First-principles data

BaSr2Hf3O9 [P-3m1] by MACE-MPA-0 (machine-learned potential) → atomic volume 14.4 Å3/atom
In4Te3S [#65], under biaxial strain of +0.8% in the (001) plane by DFT-PBE → d_max from In to its first coordination shell 3.683 angstrom, εzz (z normal to the (001) plane) -0.515 %
ScZnTlC2 [#115], 5 GPa by RPBE (remark: doubtful) → D(E) averaged from about 0.2 eV below to about 0.2 eV above EF 0.182 states/eV per atom
NaLiTa2O6 [#146] by MACE-MPA-0 (machine-learned potential) → lowest ω_opt(Γ) (< 0 if imaginary) 99.41 cm⁻¹